Q: What does HSE06 on r²SCAN geometries give for an O atom (bonded to 2 In and 2 Zn at 2.02 to 2.14 Å) in non-crystalline In–Ga–Zn oxide with [In]:[Ga]:[Zn] = 4:2:3 (quenched, defect-free, sample ID 6) (remark: such values missed their lab check; a learned potential made the glass)?
A: The quadrupole coupling C_Q of ¹⁷O is -2.94 MHz.

Task: estimate the r²SCAN result for an O atom (bonded to 4 Zn; 2.91 Å from the defect) at an O vacancy holding two H (charge +2; as one H on metal and a hydroxyl; the missing O was bonded to 4 Zn; nearest metals Zn at 2.1 Å, Zn at 2.2 Å, Zn at 2.3 Å, Zn at 2.8 Å and Zn at 3.7 Å) in amorphous GaZnO_x (Ga/Zn = 1/5) (remark: such values missed their lab check; a learned potential made the glass).
Answer: quadrupole coupling C_Q of ¹⁷O 3.24 MHz and field-gradient asymmetry η 0.50

Task: estimate the r²SCAN with semicore states result for an O atom (bonded to 3 In at 2.05 to 2.18 Å) in amorphous In-Ga-Zn oxide (In:Ga:Zn = 3:1:2) (defect-free, quenched sample 3) (remark: such values missed their lab check; a learned potential made the glass).
Answer: quadrupole coupling C_Q of ¹⁷O -1.75 MHz

Task: estimate the HSE06 on r²SCAN geometries result for an O atom (bonded to 2 In and 1 Ga; 3.15 Å from the defect) at an O vacancy (charge +2; the missing O was bonded to 1 In, 1 Ga and 1 Zn; nearest metals In at 2.3 Å, Zn at 2.4 Å, Ga at 2.8 Å, In at 3.1 Å and Ga at 3.4 Å) in amorphous InGaZnO4 of low density (5.24 g/cm³) (remark: such values missed their lab check; a learned potential made the glass).
Answer: quadrupole coupling C_Q of ¹⁷O 4.99 MHz

Q: What does HSE06 on r²SCAN geometries give for an O atom (bonded to 2 In and 1 Zn; 2.98 Å from the defect) at interstitial H (charge +1; as a hydroxyl; nearest metals In at 2.5 Å, In at 2.7 Å, In at 2.7 Å, Zn at 2.8 Å and Zn at 2.9 Å) in amorphous InZnO_x (In/Zn = 1/1) (remark: such values missed their lab check; a learned potential made the glass; includes a lasting rearrangement of the glass; the sign means little, as η is near 1)?
A: The quadrupole coupling C_Q of ¹⁷O is 6.30 MHz.

Task: estimate the r²SCAN result for an O atom (bonded to 1 In and 3 Zn; 2.74 Å from the defect) at interstitial H (charge +1; as a hydroxyl; nearest metals Zn at 2.5 Å, Zn at 2.5 Å, Zn at 2.6 Å, Zn at 2.6 Å and Zn at 2.6 Å) in amorphous In-Zn oxide (In:Zn = 1:3) (remark: such values missed their lab check; a learned potential made the glass; includes a lasting rearrangement of the glass).
Answer: quadrupole coupling C_Q of ¹⁷O -2.97 MHz and field-gradient asymmetry η 0.35

Task: estimate the HSE06 on r²SCAN geometries result for an O atom (neighbours In at 2.09 Å (which has 5 O), In at 2.13 Å (4 O), Zn at 2.17 Å (4 O), In at 2.39 Å (5 O); 1.39 Å from the defect) at an O vacancy (charge +2; the missing O was bonded to 4 In; nearest metals In at 2.1 Å, In at 2.4 Å, In at 2.6 Å, In at 2.6 Å and Zn at 3.4 Å) in non-crystalline In–Ga–Zn oxide with [In]:[Ga]:[Zn] = 10:1:1 (remark: such values missed their lab check; a learned potential made the glass).
Answer: quadrupole coupling C_Q of ¹⁷O 2.71 MHz and field-gradient asymmetry η 0.47

Q: What does r²SCAN give for an O atom (bonded to 3 In at 2.07 to 2.16 Å) in amorphous In-Ga-Zn oxide (In:Ga:Zn = 5:1:3) (defect-free, quenched sample 2) (remark: such values missed their lab check; a learned potential made the glass)?
A: The quadrupole coupling C_Q of ¹⁷O is 4.09 MHz and the field-gradient asymmetry η is 0.46.

Q: What does HSE06 on r²SCAN geometries give for an O atom (bonded to 2 In and 2 Zn at 1.99 to 2.15 Å) (the higher in coupling of 2 such) in non-crystalline In–Ga–Zn oxide with [In]:[Ga]:[Zn] = 5:1:6 (quenched, defect-free, sample ID 2) (remark: such values missed their lab check; a learned potential made the glass)?
A: The quadrupole coupling C_Q of ¹⁷O is -2.39 MHz.

Q: What does HSE06 on r²SCAN geometries give for an O atom (bonded to 2 In and 1 Ga; to 1 In and 2 Ga without the defect; 2.77 Å from the defect) at an O vacancy holding one H (charge -1; as H on metal; the missing O was bonded to 3 In and 1 Ga; nearest metals In at 2.1 Å, Ga at 2.2 Å, In at 2.5 Å, In at 2.7 Å and In at 3.7 Å) in amorphous InGaO_x (In/Ga = 3/1) (remark: such values missed their lab check; a learned potential made the glass; it may ionize in a larger cell; metals trap two of the electrons, and in HSE06 such forms are almost never as stable as charge +1)?
A: The quadrupole coupling C_Q of ¹⁷O is 3.53 MHz.

Task: estimate the LAK on r²SCAN geometries result for an O atom (neighbours Zn at 1.90 Å (which has 4 O), Zn at 1.96 Å (4 O), Zn at 1.97 Å (3 O), In at 2.19 Å (6 O); H at 2.14 Å; 2.02 Å from the defect) at an O vacancy holding one H (charge -1; as H on metal; the missing O was bonded to 1 Ga and 2 Zn; nearest metals Zn at 1.6 Å, Ga at 1.6 Å, Zn at 2.2 Å, Zn at 2.6 Å and In at 3.3 Å) in amorphous In-Ga-Zn oxide (In:Ga:Zn = 2:1:1) (remark: such values missed their lab check; a learned potential made the glass; the structure isn't a minimum in HSE06; it may ionize in a larger cell; metals trap two of the electrons, and in HSE06 such forms are almost never as stable as charge +1).
Answer: quadrupole coupling C_Q of ¹⁷O 2.64 MHz and field-gradient asymmetry η 0.69

Q: What does HSE06 on r²SCAN geometries give for an O atom (bonded to 1 In, 1 Ga and 1 Zn; 3.25 Å from the defect) at interstitial H (charge +1; as a hydroxyl; nearest metals Ga at 2.3 Å, Zn at 2.4 Å, Zn at 2.7 Å, Zn at 2.7 Å and Ga at 3.2 Å) in amorphous In-Ga-Zn oxide (In:Ga:Zn = 1:3:2) (remark: such values missed their lab check; a learned potential made the glass)?
A: The quadrupole coupling C_Q of ¹⁷O is 5.49 MHz.

Q: What does r²SCAN with semicore states give for an O atom (bonded to 3 Ga at 1.87 to 1.92 Å) in amorphous Ga2O3 (quenched, defect-free, sample ID 2) (remark: such values missed their lab check; a learned potential made the glass)?
A: The quadrupole coupling C_Q of ¹⁷O is 5.86 MHz.

Q: What does LAK on r²SCAN geometries give for an O atom (bonded to 1 Ga and 2 Zn; 2.97 Å from the defect) (the lower in coupling of 2 such) at an O vacancy holding one H (charge +1; as H on metal; the missing O was bonded to 2 Ga and 2 Zn; nearest metals Zn at 1.8 Å, Zn at 2.0 Å, Ga at 2.5 Å, Zn at 3.0 Å and Ga at 3.0 Å) in amorphous GaZnO_x (Ga/Zn = 1/1) (remark: such values missed their lab check; a learned potential made the glass)?
A: The quadrupole coupling C_Q of ¹⁷O is 4.58 MHz.

Task: estimate the r²SCAN result for an O atom (bonded to 3 In and 1 Zn at 1.94 to 2.14 Å) in amorphous InZnO_x (In/Zn = 2/1) (quenched, defect-free, sample ID 2) (remark: such values missed their lab check; a learned potential made the glass).
Answer: quadrupole coupling C_Q of ¹⁷O -1.16 MHz and field-gradient asymmetry η 0.23

Q: What does LAK on r²SCAN geometries give for an O atom (bonded to 1 In and 3 Zn; 2.90 Å from the defect) at an O vacancy holding one H (charge -1; as H on metal; the missing O was bonded to 4 Zn; nearest metals Zn at 1.8 Å, Zn at 1.9 Å, Zn at 2.1 Å, Zn at 2.7 Å and Zn at 3.1 Å) in amorphous InZnO_x (In/Zn = 1/5) (remark: such values missed their lab check; a learned potential made the glass; it may ionize in a larger cell; metals trap two of the electrons, and in HSE06 such forms are almost never as stable as charge +1)?
A: The quadrupole coupling C_Q of ¹⁷O is 2.49 MHz.